wurtzite aluminum nitride [#186], +3.6% biaxial strain in the (0001) plane; PBE+D4; wavenumber of the lowest-lying optical phonon at the Brillouin zone centre (negative if imaginary): 250.6 1/cm; relative permittivity ε_r (electronic contribution, averaged over directions): 4.610 [lab value: unstrained AlN (P63mc): electronic permittivity 4.6]
Y₂ScGaN₄ [#160]; MACE-MPA-0 (machine-learned potential); wavenumber of the lowest-lying optical phonon at the Brillouin zone centre (negative if imaginary): 69.03 1/cm
2H-silicon, -2.25% biaxial strain in the (0001) plane, other dimensions held; PBEsol; wavenumber of the lowest-lying optical phonon at the Brillouin zone centre (negative if imaginary): 86.91 1/cm
Zn₂STe [#186]; r²SCAN; wavenumber of the lowest-lying optical phonon at the Brillouin zone centre (negative if imaginary): 36.57 1/cm
ZrSi₅Ge₆ [#5]; SevenNet-l3i5 (machine-learned potential); wavenumber of the lowest-lying optical phonon at the Brillouin zone centre (negative if imaginary): 40.70 1/cm
BiSbI [Cm]; PET-OMAD-S+D3(BJ) (machine-learned potential); wavenumber of the lowest-lying optical phonon at the Brillouin zone centre (negative if imaginary): 23.80 1/cm
Al2PSb [R3m]; r²SCAN; wavenumber of the lowest-lying optical phonon at the Brillouin zone centre (negative if imaginary): 80.15 1/cm
delta-tungsten mononitride [#187], +2.4% uniaxial strain along [1-100]; PBEsol; wavenumber of the lowest-lying optical phonon at the Brillouin zone centre (negative if imaginary): 458.4 1/cm
Ga2TeSe [R3m], at 2 GPa; MACE-MPA-0+D3(BJ) (machine-learned potential); wavenumber of the lowest-lying optical phonon at the Brillouin zone centre (negative if imaginary): 53.08 1/cm
CaIr₂ [#227], on the lattice of SrIr2; PET-OMAD-S (machine-learned potential); wavenumber of the lowest-lying optical phonon at the Brillouin zone centre (negative if imaginary): -56.66 1/cm
Sn₃GeC₂ [#44]; PBE; wavenumber of the lowest-lying optical phonon at the Brillouin zone centre (negative if imaginary): 41.52 1/cm
Ti₄VC₂N₃ [#160]; PET-MAD-S 1.6 (machine-learned potential); wavenumber of the lowest-lying optical phonon at the Brillouin zone centre (negative if imaginary): 120.9 1/cm
NiCuAl2 [P4/mmm], +2.4% biaxial strain in the (001) plane; PW91; wavenumber of the lowest-lying optical phonon at the Brillouin zone centre (negative if imaginary): 140.4 1/cm
Sn2GeSi [P3m1], at 3 GPa; PBE; wavenumber of the lowest-lying optical phonon at the Brillouin zone centre (negative if imaginary): 37.00 1/cm
GeSc₂Te₄ [#119]; PET-OMat-S (machine-learned potential); wavenumber of the lowest-lying optical phonon at the Brillouin zone centre (negative if imaginary): -50.14 1/cm
L12 YIn₃; PET-OMAD-S (machine-learned potential); wavenumber of the lowest-lying optical phonon at the Brillouin zone centre (negative if imaginary): 93.84 1/cm
ScInGa₂O₆ [#146]; SevenNet-0 (machine-learned potential); wavenumber of the lowest-lying optical phonon at the Brillouin zone centre (negative if imaginary): 135.3 1/cm
RbAgF₃ [#221], +1% uniaxial strain along [111]; SevenNet-0 (machine-learned potential); wavenumber of the lowest-lying optical phonon at the Brillouin zone centre (negative if imaginary): 62.71 1/cm
Ta₈Nb₂B₅ [#12]; SevenNet-0 (machine-learned potential); wavenumber of the lowest-lying optical phonon at the Brillouin zone centre (negative if imaginary): 44.48 1/cm
Pb₂GeSTe₂ [#156]; PET-MAD-S 1.6 (machine-learned potential); wavenumber of the lowest-lying optical phonon at the Brillouin zone centre (negative if imaginary): 38.57 1/cm
wurtzite GaN [P63mc], +2.4% biaxial strain in the (0001) plane; GFN1-xTB (tight binding); wavenumber of the lowest-lying optical phonon at the Brillouin zone centre (negative if imaginary): 95.47 1/cm
SnGe₇Si₄ [#156]; PET-MAD-S 1.6 (machine-learned potential); wavenumber of the lowest-lying optical phonon at the Brillouin zone centre (negative if imaginary): 39.50 1/cm
GeSb2S4 [R3m]; r²SCAN+rVV10; wavenumber of the lowest-lying optical phonon at the Brillouin zone centre (negative if imaginary): 40.88 1/cm
Fe₂CO [#166]; PET-OMat-S (machine-learned potential); wavenumber of the lowest-lying optical phonon at the Brillouin zone centre (negative if imaginary): -194.9 1/cm